Calculated properties

Ge3As2Te6 (space group #166) / r2SCAN + SOC (remark: The undoped crystal's own electrons and holes change the coefficient by 10 μV/K or more up to 10¹⁸ per cm³ at 300 K, up to 10¹⁹ at 600 K and up to 10²⁰ at 900 K, and the second set's often at heavier doping and lower temperature too. Those values hang on the gap, and on giving electrons and holes the same relaxation time. r2SCAN usually makes a gap too narrow) / thermopower S (undoped, T = 300 K) 59 μV/K / thermopower S (undoped, T = 600 K) 67 μV/K / thermopower S (undoped, T = 900 K) 22 μV/K
GeVO4 (space group #82), 600 K / r2SCAN+U / phonon thermal conductivity in the a direction inside one 100 nm grain 2.3 W/m·K / lattice contribution to the thermal conductivity along b within one grain of size 100 nm 2.3 W/m·K / single-grain lattice thermal conductivity κl (c axis, 100 nm grain) 1.7 W/m·K
AuAsSe (space group #14) / r2SCAN+rVV10 / electric field gradient (EFG) Vzz at gold nuclei 30.9 ×10²¹ V/m² / Au-site field-gradient asymmetry parameter 0.54 / modulus of the gold nuclear quadrupole coupling e²Qq/h 409 MHz / position of the highest-frequency peak in the gold NQR spectrum 214 MHz
Fe2HfSiC (space group #63) / r2SCAN + SOC / Fe orbital magnetic moment (spin quantization axis along b) 0.059 Bohr magnetons / Fe orbital moment for magnetization along the c axis 0.053 Bohr magnetons
AgLaO2 (space group #194), p-type carriers / HSE06 + SOC / thermoelectric power at 600 K and a carrier density of 1e+18 cm⁻³ 821 μV/K / thermoelectric power at 600 K and a carrier density of 1e+19 cm⁻³ 622 μV/K / thermoelectric power at 600 K and a carrier density of 1e+20 cm⁻³ 424 μV/K / thermoelectric power at 600 K and a carrier density of 1e+21 cm⁻³ 225 μV/K
K3HgF7 (space group Cm) / DFT-r2SCAN / electric field gradient (EFG) Vzz at mercury nuclei 4.69 ×10²¹ V/m² / Hg-site field-gradient asymmetry parameter 0.43 / modulus of the mercury nuclear quadrupole coupling e²Qq/h 43.9 MHz / position of the highest-frequency peak in the mercury NQR spectrum 22.6 MHz
AlZn2Pt2NiZr3 (space group #38) / DFT-r2SCAN / electric field gradient (EFG) Vzz at platinum nuclei 36.5 ×10²¹ V/m² / Pt-site field-gradient asymmetry parameter 0.10
monoclinic V2O5(001)/rhombohedral CrGeTe3(0001) / r2SCAN+rVV10 with HSE06 band edges / band offset VBM(V2O5) − VBM(CrGeTe3) -2.62 eV / band offset CBM(V2O5) − CBM(CrGeTe3) -0.34 eV
In3Ir2Sr3 (space group #12), Ir-193 Moessbauer spectrometry / DFT-r2SCAN / Mössbauer quadrupole splitting of iridium 2.42 mm/s / electric field gradient (EFG) Vzz at iridium nuclei 15.5 ×10²¹ V/m² / Ir-site field-gradient asymmetry parameter 0.29
SnTiFe2 (space group #123) / r2SCAN + SOC / magnetic anisotropy constant K -0.047 MJ/m³ / magnetic anisotropy energy (MAE) -0.0090 meV per magnetic atom
ordered Sc0.5Al0.5N (space group #26), conduction electrons / PBEsol on HSE06 bands (remark: Along at least one direction, the mobility isn't converged; The power factor isn't converged with the carriers' mesh of wavevectors) / μ_drift (300 K) 77 cm²/(V s) / weighted mobility μw at 300 K 58 cm²/(V s) / diffusivity at 300 K 2.0 cm²/s / carrier momentum relaxation time τm at T = 300 K 35 fs
Ir6Ba4O19 (space group #197) / DFT-r2SCAN / modulus of the iridium nuclear quadrupole coupling e²Qq/h 424 MHz / position of the highest-frequency peak in the iridium NQR spectrum 218 MHz